Simulation summary

- WPd4Au (Pmmm, #47): r2SCAN meta-GGA density of states within about 0.2 eV of the Fermi level 0.526 states/eV per atom
- HfNi2Si2 (P4/nmm, #129): HISS density of states within about 0.2 eV of the Fermi level 0.277 states/eV per atom
- Hf3Ir3GaGe2(10-10) (P-62m, #189), 11.3 Å film: DFT (PBEsol) density of states within about 0.2 eV of the Fermi level 0.592 states/eV per atom
- Ba2Au (I4/mcm), (100) surface, 15.7 Å film: HSE06 hybrid DFT density of states within about 0.2 eV of the Fermi level 0.732 states/eV per atom
- AgCu2Sn4, (10-11) surface slab, about 7 Å thick (on the ordered crystal's own axes), with In for the outermost Sn: DFT-LDA (remark: doubtful) density of states within about 0.2 eV of the Fermi level 0.526 states/eV per atom
- Pd2Au5Ag2, (001) film, about 8 Å thick (on the ordered crystal's own axes), with Zn for the outermost Au: r2SCAN meta-GGA density of states within about 0.2 eV of the Fermi level 0.326 states/eV per atom
- Sc2PAs (R-3m), (11-20) surface, 9.4 Å film: HSE06 hybrid DFT density of states within about 0.2 eV of the Fermi level 0.196 states/eV per atom
- La3Cu(110) (P4/mmm, #123), 10.3 Å film: r2SCAN+SOC density of states within about 0.2 eV of the Fermi level 1.227 states/eV per atom
- TaFe2Pt (I-4m2), (100) surface, 7.4 Å film: DFT (PBEsol) density of states within about 0.2 eV of the Fermi level 1.163 states/eV per atom, spin polarisation near the Fermi level -39.05 %, largest spin moment on one atom 2.747 μB
- NbPtSi (Pnma), (010) surface, 7.6 Å film: r2SCAN meta-GGA density of states within about 0.2 eV of the Fermi level 0.809 states/eV per atom
- Sc3Pt2Sn3(10-10) (P-62m, #189), 12.8 Å film: r2SCAN meta-GGA density of states within about 0.2 eV of the Fermi level 0.479 states/eV per atom
- Mg8ScPt6(0001) (R-3, #148), 10.8 Å film: r2SCAN meta-GGA density of states within about 0.2 eV of the Fermi level 0.438 states/eV per atom
- CaInF6 (Fm-3m, #225): DFT (PBEsol) density of states within about 0.2 eV of the Fermi level 1.677 states/eV per atom, shear modulus (Hill average) 13.56 GPa, Young's modulus (Hill average) 37.45 GPa, elastic constant C11 123.0 GPa, elastic constant C12 16.92 GPa, elastic constant C44 2.67 GPa
- CaVGe3(11-20) (P6_3/mmc, #194), 6.1 Å film: r2SCAN meta-GGA (remark: doubtful: the cells may be in different spin or electronic states, so their differences needn't come from the stated change) density of states within about 0.2 eV of the Fermi level 0.752 states/eV per atom
- Pt2Au(110) (I4/mmm, #139), 9.9 Å film: r2SCAN+SOC density of states within about 0.2 eV of the Fermi level 1.163 states/eV per atom
- SrCa2MgAu4 (R-3m, #166): rMS-RPBEl density of states within about 0.2 eV of the Fermi level 0.563 states/eV per atom
- V5Si(010) (Cmmm, #65), 18.3 Å film: r2SCAN meta-GGA density of states within about 0.2 eV of the Fermi level 0.970 states/eV per atom
- HfNbMn2 (Fm-3m), (110) surface, 4.3 Å film: HSE06 hybrid DFT density of states within about 0.2 eV of the Fermi level 0.555 states/eV per atom, spin polarisation near the Fermi level 2.77 %, largest spin moment on one atom 3.346 μB
- Hf3CoGa3 (C2/m), (001) surface, 12.4 Å film: r2SCAN+rVV10 density of states within about 0.2 eV of the Fermi level 0.724 states/eV per atom
- ZrTa2C (Cmmm, #65): r2SCAN meta-GGA density of states within about 0.2 eV of the Fermi level 0.517 states/eV per atom, mean Fermi velocity 4.137 10⁵ m/s
- Co3Cu4 (I4mm), (100) surface, 3.7 Å film: DFT (PBEsol) density of states within about 0.2 eV of the Fermi level 0.873 states/eV per atom, largest spin moment on one atom 1.888 μB
- RhCo3 (P4/mmm), (110) surface, 5.4 Å film: DFT (PBEsol) density of states within about 0.2 eV of the Fermi level 1.581 states/eV per atom, spin polarisation near the Fermi level -57.07 %, largest spin moment on one atom 1.907 μB
- TiTaNb3 (C2/m): DFT (PBEsol) density of states within about 0.2 eV of the Fermi level 1.522 states/eV per atom, shear modulus (Hill average) 40.87 GPa, Young's modulus (Hill average) 113.6 GPa, Poisson's ratio (Hill average) 0.390, longitudinal speed of sound in a polycrystal 4.824 km/s, transverse speed of sound in a polycrystal 2.050 km/s
- NaMoF6 (Fm-3m): DFT (PBEsol) density of states within about 0.2 eV of the Fermi level 0.977 states/eV per atom, spin polarisation near the Fermi level 100 %, largest spin moment on one atom 0.820 μB